1. NiCl2 + SiF2 → Ni(SiClF2)Cl (insertion, gas phase): ωB97X-D3(BJ) (remark: the bond is only partly broken in the product) Ni Hirshfeld charge (product) 0.07 e, Si Hirshfeld charge (product) 0.50 e